{"compound": "ZnBi2", "space_group": "P-3m1", "system": "+3.6% shear strain between [1-100] and [0001]", "method": "PBEsol", "computed bandgap [eV]": 0.00}